Calculated properties

HSE06 gives tetragonal NiFeCaAs2(100) in I-4m2, #119 (6.0 Å film) (remark: not the ground state) a density of states within about 0.2 eV of the Fermi energy of 0.288 states/eV per atom, a spin polarisation near the Fermi level of 32.42 % and a highest spin magnetic moment among all atomic sites of 3.171 Bohr magnetons.
r²SCAN+SOC gives hexagonal SnRh2Ba(10-10) in P6_3/mmc, #194 (7.9 Å film) (remark: doubtful) a density of states within about 0.2 eV of the Fermi energy of 0.810 states/eV per atom.
HSE03 gives the (10-11) surface of Mg3Pd4Al2 in P-3m1 (10.3 Å film) a density of states within about 0.2 eV of the Fermi energy of 0.350 states/eV per atom.
r²SCAN+rVV10 predicts that tetragonal Mn5VNb4(110) in P4/mmm, #123 (4.2 Å film) (remark: doubtful) has a density of states within about 0.2 eV of the Fermi energy of 0.847 states/eV per atom, a spin polarisation near the Fermi level of -22.55 % and a highest spin magnetic moment among all atomic sites of 3.173 Bohr magnetons.
WC gives orthorhombic CuAu2(010) in Pnma, #62 (8.0 Å film) a density of states within about 0.2 eV of the Fermi energy of 0.328 states/eV per atom.
PBEsol predicts that orthorhombic In2CuCa(010) in Cmcm, #63 (5.3 Å film) (remark: doubtful: the average over energy may be far from the value at the Fermi level itself, and can even change the other way) has a density of states within about 0.2 eV of the Fermi energy of 0.594 states/eV per atom.
TM predicts that rhombohedral Pd2LaMg in R-3m, #166 has a density of states within about 0.2 eV of the Fermi energy of 0.487 states/eV per atom and a mean magnitude of the group velocity on the Fermi surface of 4.956 10⁵ m/s.
r2SCAN gives tetragonal Ir2V(001) in I4_1/amd, #141 (5.8 Å film) a density of states within about 0.2 eV of the Fermi energy of 1.205 states/eV per atom, a spin polarisation near the Fermi level of 31.50 % and a highest spin magnetic moment among all atomic sites of 1.296 Bohr magnetons.
r²SCAN+rVV10 predicts that tetragonal MnV2Ti2(110) in I4/mmm, #139 (6.4 Å film) (remark: doubtful) has a density of states within about 0.2 eV of the Fermi energy of 1.075 states/eV per atom, a spin polarisation near the Fermi level of -25.09 % and a highest spin magnetic moment among all atomic sites of 3.289 Bohr magnetons.
HSE06 gives cubic NbFr2Br6(110) in Fm-3m, #225 (7.6 Å film) a density of states within about 0.2 eV of the Fermi energy of 0.585 states/eV per atom.
HSE06 gives orthorhombic NiTaB in Cmcm, #63 a density of states within about 0.2 eV of the Fermi energy of 0.220 states/eV per atom.
optB88-vdW predicts that monoclinic ZnPt2Si2(110) in C2/m, #12 (16.5 Å film) has a density of states within about 0.2 eV of the Fermi energy of 0.272 states/eV per atom.